RbAgGaF6 in No. 5, (100) facet, 5.7 Å film by DFT-LDA → work function 7.4 eV
PdV2S2Se4 in No. 12, sheet, 1 layer by r2SCAN+SOC → work function 5.5 eV
Sc3MnC3 in No. 63, (001) facet, 4.7 Å film by GGA-PBEsol → work function 3.5 eV
Zr6VGa2, (10-10) film, about 13 Å thick (on the ordered crystal's own axes) by DFT-LDA → work function 3.9 eV